Computed values

When KFeI$_{4}$ [P4/nbm] is calculated with r2SCAN meta-GGA, the E$_{f}$ is -0.80 eV atom⁻¹. When CaLaNiSi2 [C2/m] is calculated with r2SCAN meta-GGA, the E$_{f}$ is -0.65 eV atom⁻¹. We ran DFT (PBE) on ThPd [Pnma] and found that its E$_{f}$ is -0.76 eV atom⁻¹. When AcMg$_{4}$P$_{3}$Te [P3m1] is calculated with r²SCANh, the E$_{f}$ is -1.08 eV atom⁻¹.